HSE06 hybrid DFT predicts that a complex of a vacant oxygen site and substitutional gallium on the indium site in c-diindium trioxide has a net spin moment (charge +2) of 0 μB.